Computed values

BaIrNiCu (R3m), (11-20) surface, 4.2 Å film by DFT-PBEsol → calculated electronic band gap 0.0 eV
Cd2KNaSb2 (11-20) surface (P-3m1, #164), 9.6 Å thick film by DFT-PBEsol → calculated electronic band gap 0.6 eV
Cl3F3Tl2V (Fmm2, #42) by DFT-HSE06 → calculated electronic band gap 2.1 eV
AuRbS2 (P4/mbm, #127) by DFT-r2SCAN → calculated electronic band gap 1.4 eV
CrMn4Nb5 (110) surface (P4/mmm, #123), 6.4 Å thick film by DFT-HSE06 → calculated electronic band gap 0.0 eV
FeNb6Pd (Pm-3, #200) by DFT-PBEsol → calculated electronic band gap 0.0 eV
MoNTa (010) surface (Cm, #8), 5.9 Å thick film by MVS → calculated electronic band gap 0.0 eV
ZrCoZn (P-62m) by MVS → calculated electronic band gap 0.0 eV
BaMgO5Y2 (Immm, #71) by DFT-PBEsol → calculated electronic band gap 2.9 eV
Br3CdIn (001) surface (Pnma, #62), 15.1 Å thick film by DFT-HSE06 → calculated electronic band gap 2.6 eV
NiRuSi3W (11-20) surface (R3m, #160), 5.8 Å thick film by DFT-HSE06 → calculated electronic band gap 0.0 eV
Cu7Pd3 (100) surface (C2/m, #12), 19.3 Å thick film by DFT-HSE06 → calculated electronic band gap 0.0 eV
AgAs2Sc, film with its surfaces parallel to the (101) planes, ≈11-Å-thick layer with the outermost Ag substituted by Li, indices in the ordered crystal's lattice basis by DFT-HSE06 → calculated electronic band gap 0.0 eV
Mo5Al (C2/m) by HISS → calculated electronic band gap 0.0 eV
Ni2AsPO8 (Imm2) by DFT-HSE06 → calculated electronic band gap 1.3 eV
Sr2ScTiO6 (Fm-3m) by DFT (LDA) → calculated electronic band gap 0.0 eV
CdS (010) surface (Pmmn, #59), 12.7 Å thick film by HSEsol+SOC → calculated electronic band gap 2.4 eV [expt.: bulk CdS (wurtzite, P63mc): band gap = 2.42 eV (at Γ)]
V6Au (R-3), (10-10) surface, 12.9 Å film by DFT-HSE06 → calculated electronic band gap 0.0 eV
AuBa2La (110) surface (P4mm, #99), 8.3 Å thick film by HSEsol+SOC → calculated electronic band gap 0.0 eV
BiCo4In4SbSn2 (Pm, #6) by DFT (LDA) → calculated electronic band gap 0.0 eV
BaGaZn (11-20) surface (P6_3/mmc, #194), 6.5 Å thick film by DFT-HSE06 → calculated electronic band gap 0.0 eV
CoPt2Ni (P4/mmm), (110) surface, 7.5 Å film by PBEsol+DMFT → calculated electronic band gap 0.0 eV
rutile TiO2 (P42/mnm) by DFT (LDA) → calculated electronic band gap 1.7 eV [expt.: band gap = 3.03 eV (rutile)]
Hf3Si, film with its surfaces parallel to the (111) planes, roughly 7 angstroms thick by rMGGAC → calculated electronic band gap 0.0 eV
Co5PdHfGe4 (Amm2) by rMS-RPBEl → calculated electronic band gap 0.0 eV
Ag2CaMg4 (001) surface (P4_2/mnm, #136), 9.1 Å thick film by DFT-PBEsol → calculated electronic band gap 0.0 eV
Mo2Ta3W (101) surface (P4/mmm, #123), 6.1 Å thick film by DFT-HSE06 → calculated electronic band gap 0.0 eV
AlIn4P2Sb3 (Cm, #8) by HSE12s → calculated electronic band gap 0.5 eV
AgInSr3, film with its surfaces parallel to the (001) planes, approximately 11 Å in thickness, {110}-oriented in the parent tetragonal frame, thallium in place of the outermost indium by DFT-HSE06 → calculated electronic band gap 0.0 eV
BaAg3Sb2 (C2/m) by DFT-HSE06 → calculated electronic band gap 0.0 eV
FrLiMgTe2 (I-4m2), (100) surface, 13.9 Å film by HISS → calculated electronic band gap 2.8 eV
tetragonal BH4K (100) surface, 11.6 Å thick film by HISS → calculated electronic band gap 7.1 eV